DFT results

formula & space group & system & functional & remark & surface energy [J/m2] \\
\hline
NiCuAl & Cmcm & (010) surface, 5.9 Å film & HSEsol & doubtful: it includes the strain energy of another functional's geometry & 2.18 \\
Co$_{4}$AgAl$_{5}$(110) surface & P4/mmm & 4.0 Å film & HISS & doubtful: it includes the strain energy of another functional's geometry & 2.32 \\
Ca$_{2}$RuH$_{6}$(111) surface & Fm$\bar{3}$m & 4.1 Å film & DFT-LDA & doubtful: it includes the strain energy of another functional's geometry & 0.72 \\
Rh$_{2}$InSn(100) surface & I4/mmm & 4.4 Å film & MACE-MPA-0 (machine-learned potential) & doubtful & 0.82 \\
LaBrI2 & P21/m & (001) surface, 22.5 Å film & HSEsol+SOC & doubtful: it includes the strain energy of another functional's geometry & 0.07 \\
YGa$_{3}$Al$_{2}$(10$\bar{1}$0) surface & P$\bar{3}$m1 & 11.7 Å film & HSE12 & doubtful: it includes the strain energy of another functional's geometry & 1.06 \\
FeCo$_{3}$(100) surface & I4/mmm & 8.7 Å film & MEAM (force field) & - & 2.28 \\
LaFeCN(100) surface & P4/nmm & 9.0 Å film & MS1 & doubtful: it includes the strain energy of another functional's geometry & 1.72 \\
Ti$_{2}$W(010) surface & P2$_{1}$/m & 8.9 Å film & DFT (PBEsol) & - & 2.27 \\
Pb$_{4}$SnS$_{5}$(110) surface & C2/m & 7.8 Å film & r²SCAN+rVV10+SOC & doubtful: it includes the strain energy of another functional's geometry & 0.47 \\
Si$_{4}$C(101) surface & I4$_{1}$/amd & 10.4 Å film & DFT (PBEsol) & - & 1.11 \\
Ca2Pt2Ge & Fdd2 & (100) surface, 9.7 Å film & HSE06 hybrid DFT & doubtful: it includes the strain energy of another functional's geometry & 1.23 \\
TiNi$_{5}$(010) surface & Cmmm & 15.8 Å film & DFT-LDA & doubtful: it includes the strain energy of another functional's geometry & 2.99 \\
SrCuO$_{4}$(001) surface & P$\bar{1}$ & 6.1 Å film & r2SCAN meta-GGA & - & 0.65 \\
ThCr2Si2-type BaRu$_{2}$As$_{2}$(101) surface & - & 7.8 Å film & DFT (PBEsol) & - & 1.44 \\
ScMnGe(001) surface & I4/mmm & 13.4 Å film & HSE06 hybrid DFT & doubtful: it includes the strain energy of another functional's geometry & 1.18 \\
Zr$_{4}$PdAu(110) surface & P4/mmm & 9.3 Å film & PET-MAD-S 1.6 (machine-learned potential) & - & 1.82 \\
Ru4RhAl5 & P4/m & (101) surface, 10.8 Å film & r²SCAN+SOC & doubtful: it includes the strain energy of another functional's geometry & 2.79 \\
SrHg2In2 & I4/mmm & (100) surface, 4.6 Å film & SCAN+rVV10 & doubtful: it includes the strain energy of another functional's geometry & 0.74 \\
Rb$_{2}$VCl$_{3}$F(100) surface & Immm & 8.4 Å film & HSE06 hybrid DFT & not the ground state & 0.28 \\
FrLiPo(100) surface & P4/nmm & 15.4 Å film & r2SCAN meta-GGA & - & 0.24 \\
NaAsS$_{2}$(100) surface & C2/c & 13.2 Å film & DFT-LDA & doubtful: it includes the strain energy of another functional's geometry & 0.40 \\
Ag$_{3}$Zn$_{3}$Ga$_{2}$(010) surface & C2/m & 5.1 Å film & PET-OMAD-S (machine-learned potential) & - & 0.98 \\
Ti3InN & C2/m & (010) surface, 6.2 Å film & DFT (PBEsol) & - & 1.80 \\